Crystal; Symmetry; Case; Functional; Remark; Defect formation energy [eV]
tetragonal AuSr8As5; I-4; neutral As self-interstitial (As_i), 28-atom cell, chemical potentials of the pure elements; MACE-MPA-0+D3(BJ) (machine-learned potential); -; -0.1
CaCuZnAl; R3m; neutral Al vacancy, 32-atom cell, from the pure elements; DFT (r2SCAN); -; 1.9
rhombohedral TiTe2; R-3m; neutral vacancy on the Te sublattice (V_Te), titanium-rich, 36 atoms/cell; rVV10; doubtful: it relaxed to a cell whose proportions differ from the given one's by over 8%; 0.9
tetragonal Pd3Pt4Ru; I4/mmm; neutral C at an interstitial site (C_i), 32-atom cell, chemical potentials of the pure elements; DFT (PBEsol); -; 1.1
Ca2Pt4Zn3Ga; P-4m2; neutral Ca vacancy, 30-atom cell, from the pure elements; DFT (r2SCAN); -; 3.7
trigonal Hf6CN; P-31c; neutral H at an interstitial site (H_i), 32-atom cell, chemical potentials of the pure elements; DFT (PBEsol); -; -0.8
orthorhombic AlNi4Ge; Pmc2_1; neutral vacancy on the Ni sublattice (V_Ni) (next to 3 Al, 2 Ge and 8 Ni), 24-atom cell, chemical potentials of the pure elements; DFT (PBEsol); -; 1.0
trigonal AlB3P2As2; P3m1; neutral vacancy on the As sublattice (V_As) (4-fold site), 32-atom cell, chemical potentials of the pure elements; r²SCAN+D4; doubtful: it includes the strain energy of another functional's geometry; 0.4
monoclinic ordered Zr0.5Ti0.5GeO4; Cm; neutral H at an interstitial site (H_i), 36-atom cell, chemical potentials of the pure elements; r²SCAN+D3(BJ); -; 0.6
Sb6Se4Te5; P-1; neutral Se vacancy (6-fold site), 30-atom cell, from the pure elements; rVV10; -; 1.7
tetragonal Ir6Ti2B; P4/mmm; neutral vacancy on the B sublattice (V_B), 36-atom cell, chemical potentials of the pure elements; DFT (PBEsol); -; -1.2
monoclinic Ni3PdGeSi3; Pm; neutral vacancy on the Ge sublattice (V_Ge), 32-atom cell, chemical potentials of the pure elements; hybrid DFT (HSE06); doubtful: it includes the strain energy of another functional's geometry; 1.4